Formula	Space group	Method	Result
Ga2 K1 O8 Sb1 Ti1	P4<sub>2</sub>/m	r²SCAN	E<sub>form</sub> -2.24 eV atom⁻¹
Mg1 O4 Sn1 Zn1	I-42d	r²SCAN	E<sub>form</sub> -2.14 eV atom⁻¹
Li2 Na2 O6 Te1 Zn1(001) surface	Fddd	r²SCAN	ionisation energy 4.40 eV
Ti5GeC2N2	R-3m	r²SCAN, for its lowest face	surface energy 1.50 J m⁻²; work function Φ 3.54 eV